Computed values

Crystal & Method & E − E_start [eV] \\
\hline
Si: silicon with 1 B and 1 H added, and 3 Si removed, structure e08c71 & PBEsol & -1.70 \\